{"formula": "BaYbPBr", "sg": "R3m", "case": "uniaxial [0001] strain of -1.2%", "xc": "PBE", "atomic volume [Å3/atom]": 32}